| Crystal | System | Functional | Remark | Result |
|---|---|---|---|---|
| vacuum-separated Hf0.5Zr0.5O2 (110) slab containing 6 cation planes and constructed from the tetragonal structure (space group P42/nmc) | indexed on a 3.6 × 3.6 × 5.2 Å cell, Hf and Zr in alternate planes, with 3 H2O taken up on each face per 26 Å² cell | one-shot HSE06 on r2SCAN+rVV10 orbitals and geometries | not checked against measurements; some molecules are loosely bound and turn easily; sensitive to the arrangement of H; the k-mesh can miss a band edge | ionization energy of the surface with the higher vacuum level 7.02 eV; ionisation potential referenced to the lower of the two faces' vacuum levels 6.70 eV; electron affinity of the surface with the higher vacuum level 0.91 eV; electron affinity (EA) on the lower-vacuum-level side 0.59 eV; theoretical band gap (counting any surface states) 6.11 eV |
| a free-standing (011) film of 16 cation layers cut from monoclinic (P21/c) HfO2 | bare | one-shot HSE06 on r2SCAN+rVV10 orbitals and geometries | this method missed its lab check; the k-mesh can miss a band edge | IE from the bulk valence band edge (two-face mean) 7.09 eV |